DFT results

[r²SCAN] bixbyite indium oxide [Ia-3], substitutional carbon on the oxygen site (remark: this charge state isn't settled): distance from the C atom to its nearest neighbour, O (charge +6) = 1.26 Å, displacement of the C atom from the lattice site (charge +6) = 2.25 Å